GGA-PBE run on In2Si2O7 [C2/m], (110) surface, 5.2 Å film finished: electron affinity = 5.2 eV